At the r2SCAN on r2SCAN+rVV10 geometries level, a freestanding (0001)-oriented film of wurtzite GaN (P63mc, 7 cation layers thick) (2×2 cell of 35 Å², terminated by 3 OH⁻ (positive face) and 3 H⁺ (negative face), with 1 Ga replaced by Al in the surface cation layer at the negative face) (remark: not checked against measurements; sensitive to the arrangement of H) shows a change on doping in the vacuum-level step (polarization's positive face minus polarization's negative face) of 0.10 eV. According to r2SCAN on r2SCAN+rVV10 geometries, a Pca2_1 HfO2 (111) slab in vacuum (6 cation layers) (polar c axis, 1×2 cell, 2 OH⁻ on the P+ face and 2 H⁺ on the P− face, 2 Al_Hf + 1 V_O per 90 Å² cell, Al in the outermost cation layer of the P+ face) (remark: not checked against measurements; includes a lasting rearrangement of the host; sensitive to the arrangement of H) has a change on doping in the vacuum-level step (polarization's positive face minus polarization's negative face) of 0.21 eV. At the PBEsol on r2SCAN+rVV10 geometries level, a free-standing (001) film of 6 cation layers cut from polar orthorhombic (Pca21) ZrO2 (polar axis c, 1×2 cell, with 2 × (OH⁻ added on the positive face and H⁺ added on the negative face), doped with 2 Gd for Zr and 1 O vacancy per 53 Å² cell, dopants in the outermost cation layer at the polarization's negative face) (remark: not checked against measurements; includes a lasting rearrangement of the host; sensitive to the arrangement of H) shows a change on doping in the vacuum-level step (polarization's positive face minus polarization's negative face) of -0.80 eV. According to r2SCAN+rVV10, a t-HfO2 (101) slab in vacuum (P42/nmc, 6 cation layers) (indexed on a 3.6 × 3.6 × 5.2 Å cell, with 2 H2O taken up on each face, doped with 2 Gd for Hf and 1 O vacancy per 45 Å² cell, dopants in the second cation layer at the face with the lower vacuum level before doping) (remark: not checked against measurements; sensitive to the arrangement of H) has a change on doping in the vacuum-level step (face with the higher vacuum level before doping minus face with the lower vacuum level before doping) of 1.24 eV. According to r2SCAN on r2SCAN+rVV10 geometries, a free-standing (-111) slab of monoclinic (P21/c) ZrO2 with 6 cation layers (with 2 H2O taken up on each face, doped with 1 Ge for Zr per 44 Å² cell, dopants in the second cation layer) (remark: not checked against measurements; sensitive to the arrangement of H) has a change on doping in the vacuum-level step (face near the dopants minus far face) of 0.01 eV. According to r2SCAN+rVV10, a Pca2_1 ZrO2 (001) slab in vacuum (6 cation layers) (polarization along the c axis, 1×2 cell, 2 added OH⁻ ions on the positive face and 2 added H⁺ ions on the negative face, 1 Y_Zr with 1 H_i in the 53 Å² cell, dopants in the outer cation layer of the negative polar surface) (remark: not checked against measurements; sensitive to the arrangement of H) has a change on doping in the vacuum-level step (polarization's positive face minus polarization's negative face) of 0.01 eV. According to LDA on r2SCAN+rVV10 geometries, a free-standing (-111) slab of monoclinic (P21/c) Hf0.5Zr0.5O2 with 6 cation layers (Hf and Zr in alternate planes, with 2 H2O taken up on each face, doped with 2 Y for Hf and 1 O vacancy per 44 Å² cell, dopants in the outermost cation layer at the face with the higher vacuum level before doping) (remark: not checked against measurements; sensitive to the arrangement of H) has a change on doping in the vacuum-level step (face with the higher vacuum level before doping minus face with the lower vacuum level before doping) of -1.44 eV. At the r2SCAN+rVV10 level, a Pca2_1 Hf0.5Zr0.5O2 (111) slab in vacuum (6 cation layers) (polar axis c, Hf and Zr in alternate planes, 1×2 cell, with 2 × (OH⁻ added on the positive face and H⁺ added on the negative face), doped with 1 Si for Hf per 91 Å² cell, dopants in the outermost cation layer at the polarization's negative face) (remark: not checked against measurements; sensitive to the arrangement of H) shows a change on doping in the vacuum-level step (polarization's positive face minus polarization's negative face) of -0.31 eV. At the r2SCAN+rVV10 level, a Pca2_1 Hf0.5Zr0.5O2 (001) slab in vacuum (6 cation layers) (polarization along c, alternating Hf and Zr planes, 1×2 surface cell, 2 × (OH⁻ on +P, H⁺ on −P), 1 Ca on Hf sites and 1 O vacancy per 53 Å² cell, dopants in the surface cation layer on the +P side) (remark: not checked against measurements; includes a lasting rearrangement of the host; sensitive to the arrangement of H) shows a change on doping in the vacuum-level step (polarization's positive face minus polarization's negative face) of 0.83 eV. At the r2SCAN on r2SCAN+rVV10 geometries level, a free-standing (001) slab of monoclinic (P21/c) Hf0.5Zr0.5O2 with 6 cation layers (planes alternating Hf and Zr, 2×1 in-plane supercell, unpassivated, 2 Sc substituting Hf plus 1 O vacancy per 53 Å² surface cell, dopants mid-film) (remark: not checked against measurements; its sign can depend on which middle layer the dopants took) shows a change on doping in the vacuum-level step (face with the higher vacuum level before doping minus face with the lower vacuum level before doping) of -0.30 eV. At the LDA on r2SCAN+rVV10 geometries level, a Pca2_1 Hf0.5Zr0.5O2 (001) slab in vacuum (6 cation layers) (polar axis c, Hf and Zr in alternating planes, 1×2 cell, with 2 OH⁻ on the positive face and 2 H⁺ on the negative face, doped with 2 Sm for Hf and 1 O vacancy per 53 Å² cell, dopants in the middle layers) (remark: not checked against measurements; the doped film is only metastable; includes a rearrangement of a face; sensitive to the arrangement of H; its sign can depend on which middle layer the dopants took) shows a change on doping in the vacuum-level step (polarization's positive face minus polarization's negative face) of -1.10 eV.